DFT results

When the reaction BN(C(CH3)(NCH3))(CH3)* → Me-amd* + B* on Ru(0001) (Me-amd: N,N'-dimethylacetamidinate) is calculated with harmonic transition-state theory on optB88-vdW//rev-vdW-DF2 (remark: the same calculation in rev-vdW-DF2 missed its lab check on barriers), the 200 °C forward rate constant, log10(k/s⁻¹) is 0.8, the 300 °C forward rate constant, log10(k/s⁻¹) is 2.9, the 400 °C forward rate constant, log10(k/s⁻¹) is 4.3 and the log10(k_rev/s⁻¹) at 300 °C, per site at unit coverages is 8.2.
We ran RPBE//rev-vdW-DF2 on the elementary step *Zn(acac) → *Zn + *acac over Ir(111) (acac: acetylacetonate) (remark: this method puts whole depositions too far uphill) and found that its surface reaction energy ΔE, each adsorbate in its own cell is 0.24 eV.
When MgCu2 (Fd-3m) (averaged over orientations, single crystal with fully diffuse surfaces) is calculated with r²SCAN + a Boltzmann size-effect model (remark: not checked against measurements; its bulk resistivity comes from a calculation that missed its lab check), the ρ_film (5 nm, 295 K) is 12.0 μΩ cm, the ρ_film (10 nm, 295 K) is 8.43 μΩ cm, the ρ_film (20 nm, 295 K) is 6.47 μΩ cm and the ρ_film (50 nm, 295 K) is 5.23 μΩ cm.
When the reaction Hf* + NH3(g) → Hf(NH3)* at a top Hf atom (originally bonded to already come out onto the surface, 6.3 Å from its site, and has 6 F) on fluorinated monoclinic HfO2(-111), with 18.3 F per nm² (in a rebuilt form of the surface, 1.31 nm² cell) is calculated with rev-vdW-DF2//r²SCAN+rVV10 (remark: not checked against measurements; the surface has many rebuilt forms, and lower ones may exist; the surface is metastable, as it has a lower form), the ΔE of ligand uptake is -1.24 eV.
We ran r²SCAN+rVV10 on the reaction Mo(cht)(CO)3 → Mo(cht)(CO)2* + CO* (Mo(cht)(CO)3 = tricarbonyl(cycloheptatriene)molybdenum) at a full inhibitor layer of butanethiol (bound by BuSH → C4H9S* + ½ H2; 5.6 per nm²), less one molecule per cell, on pristine TiN(100) (surface cell area 1.78 nm²) (remark: not checked against measurements; from a constrained structure, not a true saddle; the reference layer relaxed to a lower form) and found that its apparent activation energy relative to the separated reactants is 3.58 eV, its ΔE‡ (from the adsorbed state) is 4.16 eV and its ΔE_TS, inhibited minus uninhibited surface, each at its best site is 4.64 eV.
When an O atom (bonded to 3 In; 3.23 Å from the defect) at an O vacancy holding one H (charge +1; as H on metal; the missing O was bonded to 1 In, 1 Ga and 1 Zn; nearest metals Ga at 2.0 Å, Zn at 2.0 Å, In at 2.5 Å, Zn at 3.2 Å and In at 3.4 Å) in amorphous InGaZnO4 is calculated with HSE06 on r²SCAN geometries (remark: such values missed their lab check; a learned potential made the glass), the electric quadrupole coupling constant C_Q of the O-17 nucleus is 5.38 MHz.
We ran rev-vdW-DF2 on PF3 adsorbed on Mo/N-terminated β-Mo2N(001) (remark: some starts fell apart, so it may be short-lived) and found that its shortest F–Mo bond length between adsorbate and surface is 2.46 Å, its shortest P–Mo bond length between adsorbate and surface is 2.31 Å and its maximum F–P bond distance in the adsorbate is 1.67 Å.
We ran HSE06 on w-Al₀.₈₃Sc₀.₁₇N:Y with Y at 4.17% of cation sites (0 GPa, Al₃₈Sc₈Y₂N₄₈ quasirandom supercell, single configuration, one polar domain) (remark: not checked against measurements) and found that its elastic constant C11 is 333 GPa, its elastic constant C12 is 144 GPa, its elastic constant C13 is 126 GPa, its elastic constant C33 is 271 GPa and its elastic constant C44 is 103 GPa.
When the gas-phase dissociative ionization e⁻ + Y(NH2) → Y⁺ + NH2 + 2 e⁻ is calculated with B2GP-PLYP-D3(BJ)//ωB97X-D3(BJ) (remark: not checked against measurements; a ground state's spin is unsure), the thermochemical threshold at 0 K is 10.44 eV.
When a Cᵢ center in Nb (Im3̄m, no. 229) (p(CH₄) = p(H₂) = 1 bar, assuming no compound formation) is calculated with RPBE on rescaled r²SCAN geometries (remark: the same calculation in r2SCAN missed its lab check on heats of solution; beyond the dilute limit, so only a formal value), the log10 of the equilibrium concentration of dissolved C in atoms per host atom at 100 °C is 3.7, the log10 of the equilibrium concentration of dissolved C in atoms per host atom at 400 °C is 4.6 and the log10 of the equilibrium concentration of dissolved C in atoms per host atom at 800 °C is 5.2.
When shear displacement by [11̄0] across the (112) plane in TaAl₃ (I4/mmm, no. 139) (glide plane in the 2.29 Å interlayer gap) is calculated with RPBE on r²SCAN geometries (remark: not checked against measurements), the unstable stacking fault energy γ_usf with relaxation only normal to the slip plane is 1001 mJ/m².
We ran r²SCAN+rVV10 on a single Ru adatom at a close-packed step of Mo(110) (remark: the slab's magnetism may be an artefact) and found that its energy change on moving from the terrace to the foot of the step is -0.272 eV.
We ran transition-state theory on optB88-vdW//r²SCAN+rVV10 on tricarbonyl(trimethylenemethane)ruthenium adsorbed on a full inhibitor layer of acetylacetone (enol) (bound by Hacac + NH2* → C5H7O2* + NH3; 3.4 per nm²) on amorphous Si3N4 with 4.3 NH2 and 4.3 NH per nm² (1.16 nm² cell, gas at 10 Pa) (remark: not checked against measurements; one patch of a glass that a learned potential made; the slab has a lower form; with estimated vibrations) and found that its log10 of the equilibrium fractional coverage of the molecular (non-dissociated) precursor state at 250 °C, ignoring its reactions is -8.3.
We ran harmonic transition-state theory on optB88-vdW//rev-vdW-DF2 on CH₂CO(ads) → CH₂C(ads) + O(ads) on the Rh(211) surface (remark: the same calculation in rev-vdW-DF2 missed its lab check on barriers) and found that its 200 °C forward rate constant, log10(k/s⁻¹) is 7.0, its 300 °C forward rate constant, log10(k/s⁻¹) is 8.1, its 400 °C forward rate constant, log10(k/s⁻¹) is 8.8, its log10(k_rev/s⁻¹) at 300 °C, per site at unit coverages is 5.0 and its log10 of the reactive sticking coefficient at 300 °C is 0.0.
When the reaction MoO2Cl2 → MoOCl2* + O* at a full inhibitor layer of 3-hexyne (bound by hexyne → C6H9* + ½ H2; 3.4 per nm²) on W (110), bare (surface cell area 1.48 nm², p = 10 Pa) is calculated with transition-state theory on rev-vdW-DF2//r²SCAN+rVV10 (remark: not checked against measurements; from a constrained structure, not a true saddle; the top may be a constrained point on the way into the layer; with estimated vibrations), the base-10 logarithm of the per-site net rate in s⁻¹ at 250 °C, assuming no competing reactions is -2.4, the base-10 logarithm of the per-site net rate in s⁻¹ at 400 °C, assuming no competing reactions is -2.0 and the base-10 logarithm of the per-site net rate in s⁻¹ at 550 °C, assuming no competing reactions is -1.7.
We ran r²SCAN+rVV10 on the reaction [C2H3O2]* + Ru(EtCp)(dmpd) → dmpd* + [C2H3O2]Ru(EtCp) (Ru(EtCp)(dmpd) = (2,4-dimethylpentadienyl)(ethylcyclopentadienyl)ruthenium) at a full inhibitor layer of acetic acid (bound by AcOH + OH* → C2H3O2* + H2O; 3.4 per nm²), less one molecule per cell, on amorphous SiO2 with 4.1 OH per nm² (1.45 nm² cell) (remark: not checked against measurements; one patch of a glass that a learned potential made; the slab has a lower form) and found that its ΔE_r for non-interacting reactants going to non-interacting products is 2.09 eV.
We ran r²SCAN+rVV10 on an isolated Mo adatom on Cu(111) whose top layer contains Ni at a fraction of 1/4 (remark: the added element's arrangement is assumed) and found that its nearest-neighbour distance to Ni at the preferred adsorption site is 2.32 Å, its height h at the preferred adsorption site, above the top atom of the clean surface is 1.93 Å, its net atomic charge from Bader analysis at the most stable site is 0.42 e and its absolute value of the Hirshfeld-projected spin moment on the adatom, most stable site is 3.84 Bohr magnetons.
When CF₃/hydroxylated α-Al₂O₃(0001), bridging OH density 15.3 nm⁻² (non-dissociative adsorption, θ = 0.73 nm⁻²) is calculated with HSE06-D3//r²SCAN+rVV10 (remark: not checked against measurements), the adsorbate binding energy E_b (more negative = stronger binding) is -0.25 eV.
When nitrogen incorporated in place of oxygen in an amorphous oxide of In, Ga and Zn in the atomic ratio 1:2:1 (at an O site with original bond lengths of 1.87 and 1.91 Å (Zn–O) and 1.99 Å (In–O)) is calculated with DD-PBE0 (remark: a learned potential made the glass; not checked against measurements, and a related check on crystals missed; a single hole may be bound too weakly; one site in one model; includes a lasting rearrangement of the glass), the donor ionization energy (+/0) is 1.53 eV, the charge-state transition level (0/-) under the CBM is 1.15 eV, the charge-state transition level (+/0) referenced to the VBM is 2.41 eV and the acceptor ionization energy (0/-) is 2.79 eV.
We ran r2SCAN on Sc₃RuC₄ (Immm, no. 71) (structure optimized with r2SCAN, axes chosen so that c > b > a) (remark: the lattice has imaginary phonons at 295 K in one or more functionals) and found that its ballistic-limit conductance per cross-sectional area, current crossing the (111) plane is 0.368 ×10¹⁵ S/m².
When gaseous GaMe(OH) (name: hydroxo(methyl)gallium) is calculated with ωB97M-V//ωB97X-D3(BJ), the Ga(4s) character of the attached electron's orbital at the anion's equilibrium geometry is 33 %, the Ga(4p) character of the attached electron's orbital at the anion's equilibrium geometry is 28 %, the C(2p) character of the attached electron's orbital at the anion's equilibrium geometry is 16 %, the O(2p) character of the attached electron's orbital at the anion's equilibrium geometry is 8 %, the excess-electron orbital weight outside the occupied free-atom shells (relaxed anion) is 8 % and the √⟨r²⟩ of the excess-electron orbital at the anion's equilibrium structure is 2.1 Å.
We ran r²SCAN-D4//ωB97X-D3(BJ) on the gas-phase dissociation Ru(EtCp)(CO) → Ru(EtCp) + CO (remark: not checked against measurements) and found that its bond dissociation energy at 0 K is 2.85 eV.
When polar Pca2₁ Hf₀.₅Zr₀.₅O₂ containing Pb on 9.38% of cation sites together with compensating O-site vacancies on 4.69% of O sites (zero stress, one Zr₁₅Hf₁₄Pb₃O₆₁ special quasirandom structure (SQS)) is calculated with r²SCAN+rVV10, the mean BEC of Pb is 3.38 e, the mean BEC of Hf is 5.23 e, the mean BEC of Zr is 5.34 e and the mean BEC of O is -2.68 e.
We ran transition-state theory on ωB97M-V//PBE0-D3(BJ) on the gas-phase reaction AlMe2(NHiPr) → AlHMe2 + HN=CMe2 (remark: not checked against measurements; the saddle lies below the separated products) and found that its log10 of the high-pressure-limit rate constant in s⁻¹ at 200 °C is -2.5, its log10 of the high-pressure-limit rate constant in s⁻¹ at 300 °C is 0.3 and its log10 of the high-pressure-limit rate constant in s⁻¹ at 400 °C is 2.2.